First-principles data

Within HSE06 + Boltzmann transport with a constant relaxation time, CrB-type NiB (relaxed using the r2SCAN functional, a the shortest axis and b the longest) (remark: the same calculation in r2SCAN missed its lab check on Hall coefficients for a constant mean free path) is found to have a weak-field ordinary Hall coefficient at 295 K with the magnetic field along the a axis of 0.407 ×10⁻¹⁰ m³/C, an initial slope dρ_H/dB of the ordinary Hall resistivity for B ∥ b at 295 K (negative if electron-like) of 2.76 ×10⁻¹⁰ m³/C, an ordinary Hall resistivity per unit field ρ_H/B at 295 K for weak B along c (negative for electron-like conduction) of 1.12 ×10⁻¹⁰ m³/C and a 295 K ordinary Hall coeff. (low field, avg. over directions, − for electrons, + for holes) of 1.43 ×10⁻¹⁰ m³/C. PbHf₂C [P6₃/mmc] (crystal structure from r2SCAN) was studied in HSE06 + Boltzmann transport with a constant mean free path (remark: the same calculation in r2SCAN missed its lab check; so anisotropic that a polycrystal's value can lie far from the mean), where its weak-field ordinary Hall coefficient at 295 K with the magnetic field along the a axis equals -1.77 ×10⁻¹⁰ m³/C, its ordinary Hall resistivity per unit field ρ_H/B at 295 K for weak B along c (negative for electron-like conduction) equals -1.45 ×10⁻¹⁰ m³/C and its 295 K ordinary Hall coeff. (low field, avg. over directions, − for electrons, + for holes) equals -1.67 ×10⁻¹⁰ m³/C. Within r2SCAN + Boltzmann transport with a constant mean free path, Ni₁₂Ca₂As₇ [P6̄] (crystal structure from r2SCAN) (remark: this method missed its lab check; the mean Hall coefficient's sign depends on the scattering that is assumed; the bands' parts of the mean Hall coefficient nearly cancel, so unequal scattering could change even its sign; so anisotropic that a polycrystal's value can lie far from the mean) is found to have a weak-field ordinary Hall coefficient at 295 K with the magnetic field along the a axis of 0.144 ×10⁻¹⁰ m³/C, an ordinary Hall resistivity per unit field ρ_H/B at 295 K for weak B along c (negative for electron-like conduction) of -1.76 ×10⁻¹⁰ m³/C and a 295 K ordinary Hall coeff. (low field, avg. over directions, − for electrons, + for holes) of -0.492 ×10⁻¹⁰ m³/C. Pd₄Sc₅Si₆ [Immm] (relaxed using the r2SCAN functional, a the shortest axis and c the longest) was studied in r2SCAN + SOC + Boltzmann transport with a constant mean free path (remark: the same calculation in r2SCAN missed its lab check; so anisotropic that a polycrystal's value can lie far from the mean), where its weak-field ordinary Hall coefficient at 295 K with the magnetic field along the a axis equals -5.72 ×10⁻¹⁰ m³/C, its initial slope dρ_H/dB of the ordinary Hall resistivity for B ∥ b at 295 K (negative if electron-like) equals 6.10 ×10⁻¹⁰ m³/C, its ordinary Hall resistivity per unit field ρ_H/B at 295 K for weak B along c (negative for electron-like conduction) equals 11.4 ×10⁻¹⁰ m³/C and its 295 K ordinary Hall coeff. (low field, avg. over directions, − for electrons, + for holes) equals 3.93 ×10⁻¹⁰ m³/C. Within LAK + Boltzmann transport with a constant mean free path, PdNiGe [P4/nmm] (crystal structure from r2SCAN) (remark: the same calculation in r2SCAN missed its lab check; the mean Hall coefficient's sign depends on the scattering that is assumed) is found to have a weak-field ordinary Hall coefficient at 295 K with the magnetic field along the a axis of -7.43 ×10⁻¹⁰ m³/C, an ordinary Hall resistivity per unit field ρ_H/B at 295 K for weak B along c (negative for electron-like conduction) of -3.17 ×10⁻¹⁰ m³/C and a 295 K ordinary Hall coeff. (low field, avg. over directions, − for electrons, + for holes) of -6.01 ×10⁻¹⁰ m³/C. Within HSE06 + Boltzmann transport with a constant mean free path, BeZrSi [P6₃/mmc] (crystal structure from r2SCAN) (remark: the same calculation in r2SCAN missed its lab check) is found to have a weak-field ordinary Hall coefficient at 295 K with the magnetic field along the a axis of -6.29 ×10⁻¹⁰ m³/C, an ordinary Hall resistivity per unit field ρ_H/B at 295 K for weak B along c (negative for electron-like conduction) of -29.0 ×10⁻¹⁰ m³/C and a 295 K ordinary Hall coeff. (low field, avg. over directions, − for electrons, + for holes) of -13.9 ×10⁻¹⁰ m³/C. SnNi₄Lu [F4̄3m] (crystal structure from r2SCAN) was studied in r2SCAN + Boltzmann transport with a constant relaxation time (remark: this method missed its lab check on Hall coefficients for a constant mean free path), where its low-field ordinary Hall constant at 295 K (positive if hole-like) equals 1.57 ×10⁻¹⁰ m³/C. Within r2SCAN + Boltzmann transport with electron-phonon scattering, fluorite-type Al₂Pt [Fm3̄m] (remark: this method missed its lab check on Hall coefficients for a constant mean free path) is found to have a low-field ordinary Hall constant at 295 K (positive if hole-like) of 1.30 ×10⁻¹⁰ m³/C and a Hall mobility limited by electron-phonon scattering at T = 295 K of 19 cm² V⁻¹ s⁻¹. Within r2SCAN + Boltzmann transport with a constant mean free path, CdCaGe [P6̄2m] (crystal structure from r2SCAN) (remark: this method missed its lab check; its Fermi surface is small, so slight doping could change this greatly; a component's sign depends on the scattering that is assumed; the bands' parts of the mean Hall coefficient nearly cancel, so unequal scattering could change even its sign) is found to have a weak-field ordinary Hall coefficient at 295 K with the magnetic field along the a axis of 6.27 ×10⁻¹⁰ m³/C, an ordinary Hall resistivity per unit field ρ_H/B at 295 K for weak B along c (negative for electron-like conduction) of -195 ×10⁻¹⁰ m³/C and a 295 K ordinary Hall coeff. (low field, avg. over directions, − for electrons, + for holes) of -60.9 ×10⁻¹⁰ m³/C. Within PBEsol + Boltzmann transport with a constant relaxation time, Pd₃Te₂ [Cmcm] (relaxed using the r2SCAN functional, a the shortest axis and b the longest) (remark: the same calculation in r2SCAN missed its lab check on Hall coefficients for a constant mean free path; a component's sign depends on the scattering that is assumed; so anisotropic that a polycrystal's value can lie far from the mean) is found to have a weak-field ordinary Hall coefficient at 295 K with the magnetic field along the a axis of 1.50 ×10⁻¹⁰ m³/C, an initial slope dρ_H/dB of the ordinary Hall resistivity for B ∥ b at 295 K (negative if electron-like) of -0.254 ×10⁻¹⁰ m³/C, an ordinary Hall resistivity per unit field ρ_H/B at 295 K for weak B along c (negative for electron-like conduction) of 1.51 ×10⁻¹⁰ m³/C and a 295 K ordinary Hall coeff. (low field, avg. over directions, − for electrons, + for holes) of 0.918 ×10⁻¹⁰ m³/C. CsCl-type TlMg (crystal structure from r2SCAN) was studied in PBEsol + Boltzmann transport with a constant mean free path (remark: the same calculation in r2SCAN missed its lab check), where its low-field ordinary Hall constant at 295 K (positive if hole-like) equals -0.724 ×10⁻¹⁰ m³/C. Within LAK + Boltzmann transport with a constant relaxation time, Al₆Ru [Cmcm] (DFT-r2SCAN optimised structure, b_0 < a_0 < c_0) (remark: the same calculation in r2SCAN missed its lab check on Hall coefficients for a constant mean free path; a component's sign depends on the scattering that is assumed; so anisotropic that a polycrystal's value can lie far from the mean) is found to have a weak-field ordinary Hall coefficient at 295 K with the magnetic field along the a axis of 0.637 ×10⁻¹⁰ m³/C, an initial slope dρ_H/dB of the ordinary Hall resistivity for B ∥ b at 295 K (negative if electron-like) of 8.42 ×10⁻¹⁰ m³/C, an ordinary Hall resistivity per unit field ρ_H/B at 295 K for weak B along c (negative for electron-like conduction) of 22.0 ×10⁻¹⁰ m³/C and a 295 K ordinary Hall coeff. (low field, avg. over directions, − for electrons, + for holes) of 10.3 ×10⁻¹⁰ m³/C. Within PBEsol + Boltzmann transport with a constant mean free path, ZrGa2 [Cmmm] (r2SCAN structure, axes a < c < b) (remark: the same calculation in r2SCAN missed its lab check; a component's sign depends on the scattering that is assumed) is found to have a weak-field ordinary Hall coefficient at 295 K with the magnetic field along the a axis of 1.47 ×10⁻¹⁰ m³/C, an initial slope dρ_H/dB of the ordinary Hall resistivity for B ∥ b at 295 K (negative if electron-like) of 6.93 ×10⁻¹⁰ m³/C, an ordinary Hall resistivity per unit field ρ_H/B at 295 K for weak B along c (negative for electron-like conduction) of 3.44 ×10⁻¹⁰ m³/C and a 295 K ordinary Hall coeff. (low field, avg. over directions, − for electrons, + for holes) of 3.95 ×10⁻¹⁰ m³/C. Rh₃Te₈ [R3̄] (crystal structure from r2SCAN) was studied in r2SCAN + Boltzmann transport with a constant relaxation time (remark: this method missed its lab check on Hall coefficients for a constant mean free path; without dispersion, so weakly bound layers or chains may lie too far apart; so anisotropic that a polycrystal's value can lie far from the mean), where its weak-field ordinary Hall coefficient at 295 K with the magnetic field along the a axis equals -12.1 ×10⁻¹⁰ m³/C, its ordinary Hall resistivity per unit field ρ_H/B at 295 K for weak B along c (negative for electron-like conduction) equals -15.3 ×10⁻¹⁰ m³/C and its 295 K ordinary Hall coeff. (low field, avg. over directions, − for electrons, + for holes) equals -13.2 ×10⁻¹⁰ m³/C. Within LAK + Boltzmann transport with a constant relaxation time, SnAgLu [P6̄2m] (crystal structure from r2SCAN) (remark: the same calculation in r2SCAN missed its lab check on Hall coefficients for a constant mean free path; so anisotropic that a polycrystal's value can lie far from the mean) is found to have a weak-field ordinary Hall coefficient at 295 K with the magnetic field along the a axis of -21.3 ×10⁻¹⁰ m³/C, an ordinary Hall resistivity per unit field ρ_H/B at 295 K for weak B along c (negative for electron-like conduction) of 77.5 ×10⁻¹⁰ m³/C and a 295 K ordinary Hall coeff. (low field, avg. over directions, − for electrons, + for holes) of 11.7 ×10⁻¹⁰ m³/C. Within r2SCAN + Boltzmann transport with a constant relaxation time, Ni₂SrGe [P6₃/mmc] (crystal structure from r2SCAN) (remark: this method missed its lab check on Hall coefficients for a constant mean free path; so anisotropic that a polycrystal's value can lie far from the mean) is found to have a weak-field ordinary Hall coefficient at 295 K with the magnetic field along the a axis of -0.609 ×10⁻¹⁰ m³/C, an ordinary Hall resistivity per unit field ρ_H/B at 295 K for weak B along c (negative for electron-like conduction) of 0.947 ×10⁻¹⁰ m³/C and a 295 K ordinary Hall coeff. (low field, avg. over directions, − for electrons, + for holes) of -0.090 ×10⁻¹⁰ m³/C. Within PBEsol + Boltzmann transport with a constant mean free path, monoclinic CoSb₂ [P2₁/c] (DFT-r2SCAN optimised structure, b_0 < a_0 < c_0) (remark: the same calculation in r2SCAN missed its lab check; a component's sign depends on the scattering that is assumed) is found to have a 295 K ordinary Hall coeff. (low field, avg. over directions, − for electrons, + for holes) of 12.3 ×10⁻¹⁰ m³/C. Within r2SCAN + Boltzmann transport with a constant mean free path, α-ThSi2-type LaSi₂ (crystal structure from r2SCAN) (remark: this method missed its lab check) is found to have a weak-field ordinary Hall coefficient at 295 K with the magnetic field along the a axis of -3.15 ×10⁻¹⁰ m³/C, an ordinary Hall resistivity per unit field ρ_H/B at 295 K for weak B along c (negative for electron-like conduction) of 2.10 ×10⁻¹⁰ m³/C and a 295 K ordinary Hall coeff. (low field, avg. over directions, − for electrons, + for holes) of -1.40 ×10⁻¹⁰ m³/C. Within r2SCAN + SOC + Boltzmann transport with a constant relaxation time, Sn₂Cu₅S₇ [C2] (structure optimized with r2SCAN, axes chosen so that a > c > b) (remark: the same calculation in r2SCAN missed its lab check on Hall coefficients for a constant mean free path) is found to have a 295 K ordinary Hall coeff. (low field, avg. over directions, − for electrons, + for holes) of 13.5 ×10⁻¹⁰ m³/C. OsHfP [P6̄2m] (crystal structure from r2SCAN) was studied in PBEsol + Boltzmann transport with a constant mean free path (remark: the same calculation in r2SCAN missed its lab check; a component's sign depends on the scattering that is assumed; so anisotropic that a polycrystal's value can lie far from the mean), where its weak-field ordinary Hall coefficient at 295 K with the magnetic field along the a axis equals 0.949 ×10⁻¹⁰ m³/C, its ordinary Hall resistivity per unit field ρ_H/B at 295 K for weak B along c (negative for electron-like conduction) equals 14.5 ×10⁻¹⁰ m³/C and its 295 K ordinary Hall coeff. (low field, avg. over directions, − for electrons, + for holes) equals 5.46 ×10⁻¹⁰ m³/C. Within PBEsol + Boltzmann transport with electron-phonon scattering, In₂PtLi [Fm3̄m] (remark: the same calculation in r2SCAN missed its lab check on Hall coefficients for a constant mean free path) is found to have a low-field ordinary Hall constant at 295 K (positive if hole-like) of 1.65 ×10⁻¹⁰ m³/C and a Hall mobility limited by electron-phonon scattering at T = 295 K of 15 cm² V⁻¹ s⁻¹. AlAuLu [P6̄2m] (crystal structure from r2SCAN) was studied in LAK + Boltzmann transport with a constant relaxation time (remark: the same calculation in r2SCAN missed its lab check on Hall coefficients for a constant mean free path; so anisotropic that a polycrystal's value can lie far from the mean), where its weak-field ordinary Hall coefficient at 295 K with the magnetic field along the a axis equals 3.65 ×10⁻¹⁰ m³/C, its ordinary Hall resistivity per unit field ρ_H/B at 295 K for weak B along c (negative for electron-like conduction) equals 10.8 ×10⁻¹⁰ m³/C and its 295 K ordinary Hall coeff. (low field, avg. over directions, − for electrons, + for holes) equals 6.03 ×10⁻¹⁰ m³/C. Al₁₃Ba₇ [P3̄m1] (crystal structure from r2SCAN) was studied in LAK + Boltzmann transport with a constant mean free path (remark: the same calculation in r2SCAN missed its lab check; a component's sign depends on the scattering that is assumed; so anisotropic that a polycrystal's value can lie far from the mean), where its weak-field ordinary Hall coefficient at 295 K with the magnetic field along the a axis equals 4.37 ×10⁻¹⁰ m³/C, its ordinary Hall resistivity per unit field ρ_H/B at 295 K for weak B along c (negative for electron-like conduction) equals 2.83 ×10⁻¹⁰ m³/C and its 295 K ordinary Hall coeff. (low field, avg. over directions, − for electrons, + for holes) equals 3.85 ×10⁻¹⁰ m³/C. Sc₃P₂ [Pnma] (DFT-r2SCAN optimised structure, b_0 < a_0 < c_0) was studied in PBEsol + Boltzmann transport with a constant relaxation time (remark: the same calculation in r2SCAN missed its lab check on Hall coefficients for a constant mean free path; the mean Hall coefficient's sign depends on the scattering that is assumed; so anisotropic that a polycrystal's value can lie far from the mean), where its weak-field ordinary Hall coefficient at 295 K with the magnetic field along the a axis equals 2.50 ×10⁻¹⁰ m³/C, its initial slope dρ_H/dB of the ordinary Hall resistivity for B ∥ b at 295 K (negative if electron-like) equals 4.12 ×10⁻¹⁰ m³/C, its ordinary Hall resistivity per unit field ρ_H/B at 295 K for weak B along c (negative for electron-like conduction) equals -2.43 ×10⁻¹⁰ m³/C and its 295 K ordinary Hall coeff. (low field, avg. over directions, − for electrons, + for holes) equals 1.40 ×10⁻¹⁰ m³/C.